hydroxyl-terminated α-Al<sub>2</sub>O<sub>3</sub>(0001) at a bridging OH coverage of 15.3 nm⁻², C atom (in C6H14O3V; bonded to H, O and 2 C; one of 2 alike) of the adsorbed product of the step O-H* + VO(OiPr)3 → O-VO(OiPr)2* + iPrOH, 0.73 nm⁻² coverage
functional: r2SCAN ΔSCF on r2SCAN+rVV10 geometries
remark: its lab check passed, but had no case like this; the product may have lower forms
C 1s BE (vs. E<sub>vac</sub> of the adsorbate-free surface, one-point calibration to experiment): 291.21 eV

diamond-cubic Ge in Fd-3m, interstitial Mn, at the measured lattice, charge +1, spin 2, about C3v symmetry, nucleus: Mn with 10 Ge at 2.46 to 2.89 Å, part of the defect and with the most spin
functional: r2SCAN on HSE06 geometries
local spin population from Voronoi analysis: 3.829 electrons

Ta(110) with 0.8 Cl per nm² on its terrace, etch step *TaCl + *Cl → TaCl2(g) (the Ta is an adatom, and takes Cl from the terrace), 1.23 nm² cell
functional: rev-vdW-DF2//r2SCAN+rVV10
remark: not checked against measurements; a higher saddle may lie on the way; its electronic state is in doubt
activation barrier: 0.24 eV

gas-phase ligand-exchange reaction WH(O)2Cl + AlH3 → WH2(O)2 + AlH2Cl
functional: ωB97X-D3(BJ)
bond length r(W–Cl) (reactant 1, reacting bond): 2.26 Å
Mayer's bond order for the reacting tungsten-chlorine bond in the first-listed reactant: 1.08
Hirshfeld partial charge on the W atom of the first reactant: 0.77 e
internuclear distance of the reacting Al–H bond in the second reactant: 1.59 Å
Al-H Mayer BO (reacting bond, reactant 2): 0.95
Hirshfeld charge of the aluminum atom in the second reactant: 0.49 e